Q: What does transition-state theory on optB88-vdW//r2SCAN+rVV10 give for MoOF4 adsorbed on a full inhibitor layer of bis(dimethylamino)dimethylsilane (bound by SiMe2(NMe2)2 + H* → SiC4H12N* + C2H7N; 2.1 per nm²) on amorphous SiO2 surface with an OH density of 4.1 nm⁻² (in-plane cell area 1.45 nm²) (remark: not checked against measurements; one patch of a glass that a learned potential made; the slab has a lower form; with estimated vibrations)?
A: The Arrhenius activation energy of molecular desorption (400 °C) is 1.04 eV, the log10 of the rate constant of molecular desorption in s⁻¹ (250 °C) is 8.0, the log10 of the rate constant of molecular desorption in s⁻¹ (400 °C) is 10.3 and the log10 of the rate constant of molecular desorption in s⁻¹ (550 °C) is 11.7.

Task: estimate the transition-state theory on rev-vdW-DF2//r2SCAN+rVV10 result for MoCl5 adsorbed on a full inhibitor layer of acetylacetone (enol) (bound by Hacac + OH* → C5H7O2* + H2O; 2.8 per nm²), less one molecule per cell, on Cu2O(100) with 5.6 bridging OH per 100 Å² (model for the native oxide on copper) (in-plane cell area 1.43 nm²) (remark: not checked against measurements; with estimated vibrations).
Answer: Arrhenius activation energy of molecular desorption (400 °C) 1.80 eV, log10 of the rate constant of molecular desorption in s⁻¹ (250 °C) -0.5, log10 of the rate constant of molecular desorption in s⁻¹ (400 °C) 3.4 and log10 of the rate constant of molecular desorption in s⁻¹ (550 °C) 5.9

Q: What does transition-state theory on rev-vdW-DF2//r2SCAN+rVV10 give for thiophene adsorbed on bare ruthenium(0001) (in-plane cell area 1.01 nm²) (remark: this method missed its lab check on desorption)?
A: The Arrhenius activation energy of molecular desorption (250 °C) is 2.57 eV, the log10 of the rate constant of molecular desorption in s⁻¹ (150 °C) is -12.4, the log10 of the rate constant of molecular desorption in s⁻¹ (250 °C) is -6.5, the log10 of the rate constant of molecular desorption in s⁻¹ (350 °C) is -2.5 and the log10 of the rate constant of molecular desorption in s⁻¹ (450 °C) is 0.3.

Task: estimate the transition-state theory on rev-vdW-DF2//r2SCAN+rVV10 result for Mo(CO)6 adsorbed on a full inhibitor layer of pyrrole (bound by pyrrole → C4H4N* + ½ H2; 4.7 per nm²) on bare W(110) (1.48 nm² cell) (remark: not checked against measurements; with estimated vibrations).
Answer: Arrhenius activation energy of molecular desorption (250 °C) 0.44 eV, log10 of the rate constant of molecular desorption in s⁻¹ (150 °C) 11.2, log10 of the rate constant of molecular desorption in s⁻¹ (250 °C) 12.2 and log10 of the rate constant of molecular desorption in s⁻¹ (350 °C) 12.9

Q: What does transition-state theory on r2SCAN+rVV10 give for tetrakis(dimethylamido)hafnium adsorbed on a full inhibitor layer of trimethoxy(propyl)silane (bound by Si(nPr)(OMe)3 + H* → SiC5H13O2* + CH4O; 2.5 per nm²), less one molecule per cell, on amorphous HfO2 with 6.7 OH per nm² (1.19 nm² cell) (remark: not checked against measurements; one patch of a glass that a learned potential made; with estimated vibrations)?
A: The Arrhenius activation energy of molecular desorption (250 °C) is 0.81 eV, the log10 of the prefactor of molecular desorption in s⁻¹ (250 °C) is 19.1, the log10 of the rate constant of molecular desorption in s⁻¹ (150 °C) is 9.4, the log10 of the rate constant of molecular desorption in s⁻¹ (250 °C) is 11.2 and the log10 of the rate constant of molecular desorption in s⁻¹ (350 °C) is 12.5.

Task: estimate the transition-state theory on optB88-vdW//r2SCAN+rVV10 result for MoO2Cl2 adsorbed on amorphous InGaZnO4 surface with an OH density of 6.9 nm⁻² (in-plane cell area 1.16 nm²) (remark: not checked against measurements; one patch of a glass that a learned potential made; the adsorbed molecule has a nearly broken bond; the slab has a lower form).
Answer: Arrhenius activation energy of molecular desorption (250 °C) 1.75 eV, log10 of the rate constant of molecular desorption in s⁻¹ (150 °C) -1.5, log10 of the rate constant of molecular desorption in s⁻¹ (250 °C) 2.5, log10 of the rate constant of molecular desorption in s⁻¹ (350 °C) 5.2 and log10 of the rate constant of molecular desorption in s⁻¹ (450 °C) 7.1

Task: estimate the transition-state theory on optB88-vdW//r2SCAN+rVV10 result for Mo(C6H6)2 adsorbed on amorphous Al2O3 with 7.2 OH per nm² (1.11 nm² cell) (remark: not checked against measurements; a structure isn't fully relaxed; one patch of a glass that a learned potential made; the slab has a lower form).
Answer: Arrhenius activation energy of molecular desorption (250 °C) 0.92 eV, log10 of the rate constant of molecular desorption in s⁻¹ (150 °C) 5.5, log10 of the rate constant of molecular desorption in s⁻¹ (250 °C) 7.6, log10 of the rate constant of molecular desorption in s⁻¹ (350 °C) 9.0 and log10 of the rate constant of molecular desorption in s⁻¹ (450 °C) 10.0

Q: What does transition-state theory on optB88-vdW//r2SCAN+rVV10 give for dicarbonyl(methylcyclopentadienyl)(nitrosyl)molybdenum adsorbed on a full inhibitor layer of acetic acid (bound by AcOH + NH2* → C2H3O2* + NH3; 4.3 per nm²), less one molecule per cell, on a-Si3N4 slab terminated by NH2 (4.3 nm⁻²) and NH (4.3 nm⁻²) (in-plane cell area 1.16 nm²) (remark: not checked against measurements; one patch of a glass that a learned potential made; the slab has a lower form; with estimated vibrations)?
A: The Arrhenius activation energy of molecular desorption (250 °C) is 0.88 eV, the log10 of the rate constant of molecular desorption in s⁻¹ (150 °C) is 7.4, the log10 of the rate constant of molecular desorption in s⁻¹ (250 °C) is 9.4 and the log10 of the rate constant of molecular desorption in s⁻¹ (350 °C) is 10.8.

Task: estimate the transition-state theory on optB88-vdW//r2SCAN+rVV10 result for MoCl5 adsorbed on a full inhibitor layer of trimethoxy(propyl)silane (bound by Si(nPr)(OMe)3 + H* → SiC5H13O2* + CH4O; 2.0 per nm²) on amorphous TiO2 with 4.1 OH per nm² (1.46 nm² cell) (remark: not checked against measurements; one patch of a glass that a learned potential made; with estimated vibrations).
Answer: Arrhenius activation energy of molecular desorption (400 °C) 0.83 eV, log10 of the rate constant of molecular desorption in s⁻¹ (250 °C) 8.6, log10 of the rate constant of molecular desorption in s⁻¹ (400 °C) 10.4 and log10 of the rate constant of molecular desorption in s⁻¹ (550 °C) 11.5

Q: What does transition-state theory on rev-vdW-DF2//r2SCAN+rVV10 give for MoCl5 adsorbed on a full inhibitor layer of butanal (bound by butanal → C4H7O* + ½ H2; 5.6 per nm²), less one molecule per cell, on bare (100) face of TiN (in-plane cell area 1.78 nm²) (remark: not checked against measurements; its electronic state is in doubt; the adsorbed precursor is ionized, so this holds only at about one per cell; with estimated vibrations)?
A: The Arrhenius activation energy of molecular desorption (400 °C) is 1.19 eV, the log10 of the rate constant of molecular desorption in s⁻¹ (250 °C) is 5.4, the log10 of the rate constant of molecular desorption in s⁻¹ (400 °C) is 7.9 and the log10 of the rate constant of molecular desorption in s⁻¹ (550 °C) is 9.5.

Q: What does transition-state theory on optB88-vdW//r2SCAN+rVV10 give for hydridodimethylaluminium adsorbed on bare copper(111) (in-plane cell area 0.88 nm²) (remark: not checked against measurements)?
A: The Arrhenius activation energy of molecular desorption (250 °C) is 1.29 eV, the log10 of the rate constant of molecular desorption in s⁻¹ (150 °C) is 1.3, the log10 of the rate constant of molecular desorption in s⁻¹ (250 °C) is 4.2, the log10 of the rate constant of molecular desorption in s⁻¹ (350 °C) is 6.2 and the log10 of the rate constant of molecular desorption in s⁻¹ (450 °C) is 7.6.

Task: estimate the transition-state theory on rev-vdW-DF2//r2SCAN+rVV10 result for MoO2Br2 adsorbed on a full inhibitor layer of acetylacetone (enol) (bound by Hacac → C5H7O2* + ½ H2; 3.3 per nm²), less one molecule per cell, on bare Mo(110) (1.54 nm² cell) (remark: not checked against measurements; with estimated vibrations).
Answer: Arrhenius activation energy of molecular desorption (400 °C) 3.92 eV, log10 of the rate constant of molecular desorption in s⁻¹ (250 °C) -19.6, log10 of the rate constant of molecular desorption in s⁻¹ (400 °C) -11.2 and log10 of the rate constant of molecular desorption in s⁻¹ (550 °C) -5.8

Task: estimate the transition-state theory on optB88-vdW//r2SCAN+rVV10 result for MoCl5 adsorbed on a full inhibitor layer of aniline (bound by aniline → C6H6N* + ½ H2; 3.4 per nm²) on bare WC(0001), ending in W (in-plane cell area 0.88 nm²) (remark: not checked against measurements; each molecule is taken to wait as the bound ion; the adsorbed precursor is ionized, so this holds only at about one per cell; with estimated vibrations).
Answer: Arrhenius activation energy of molecular desorption (400 °C) 2.17 eV, log10 of the rate constant of molecular desorption in s⁻¹ (250 °C) -4.1, log10 of the rate constant of molecular desorption in s⁻¹ (400 °C) 0.6 and log10 of the rate constant of molecular desorption in s⁻¹ (550 °C) 3.5

Task: estimate the transition-state theory on ωB97M-V//r2SCAN+rVV10 result for pyridine adsorbed on OH-terminated a-MoO3 (4.1 OH/nm²) as a model for molybdenum native oxide (in-plane cell area 1.46 nm²) (remark: not checked against measurements; one patch of a glass that a learned potential made).
Answer: Arrhenius activation energy of molecular desorption (250 °C) 0.77 eV, log10 of the rate constant of molecular desorption in s⁻¹ (150 °C) 8.3, log10 of the rate constant of molecular desorption in s⁻¹ (250 °C) 10.0, log10 of the rate constant of molecular desorption in s⁻¹ (350 °C) 11.2 and log10 of the rate constant of molecular desorption in s⁻¹ (450 °C) 12.0

Q: What does transition-state theory on HSE06-D3(BJ)//r2SCAN+rVV10 give for bis(ethylcyclopentadienyl)ruthenium adsorbed on a full inhibitor layer of butylphosphonic acid (bound by BuPO3H2 + OH* → PC4H10O3* + H2O; 4.7 per nm²), less one molecule per cell, on amorphous Ta2O5 surface with an OH density of 4.7 nm⁻² (in-plane cell area 1.27 nm²) (remark: not checked against measurements; one patch of a glass that a learned potential made; the reference layer relaxed to a lower form; the slab has a lower form; with estimated vibrations)?
A: The Arrhenius activation energy of molecular desorption (250 °C) is 0.67 eV, the log10 of the rate constant of molecular desorption in s⁻¹ (150 °C) is 10.2, the log10 of the rate constant of molecular desorption in s⁻¹ (250 °C) is 11.8 and the log10 of the rate constant of molecular desorption in s⁻¹ (350 °C) is 12.8.

Q: What does transition-state theory on r2SCAN+rVV10 give for MoO2Cl2 adsorbed on a full inhibitor layer of (dimethylamino)trimethylsilane (bound by SiMe3(NMe2) → SiC5H14N* + ½ H2; 1.8 per nm²), less one molecule per cell, on bare platinum(111) (in-plane cell area 1.67 nm²) (remark: not checked against measurements; with estimated vibrations)?
A: The Arrhenius activation energy of molecular desorption (400 °C) is 1.57 eV, the log10 of the prefactor of molecular desorption in s⁻¹ (400 °C) is 17.4, the log10 of the rate constant of molecular desorption in s⁻¹ (250 °C) is 2.3, the log10 of the rate constant of molecular desorption in s⁻¹ (400 °C) is 5.6 and the log10 of the rate constant of molecular desorption in s⁻¹ (550 °C) is 7.8.

Q: What does transition-state theory on ωB97M-V//r2SCAN+rVV10 give for tetrakis(dimethylamido)zirconium adsorbed on hydroxylated m-ZrO2(-111) with 4.5 × 10¹⁴ bridging OH/cm² (in-plane cell area 1.33 nm²) (remark: not checked against measurements; includes a rearrangement of the surface)?
A: The Arrhenius activation energy of molecular desorption (250 °C) is 3.17 eV, the log10 of the rate constant of molecular desorption in s⁻¹ (150 °C) is -12.2, the log10 of the rate constant of molecular desorption in s⁻¹ (250 °C) is -5.0, the log10 of the rate constant of molecular desorption in s⁻¹ (350 °C) is -0.1 and the log10 of the rate constant of molecular desorption in s⁻¹ (450 °C) is 3.4.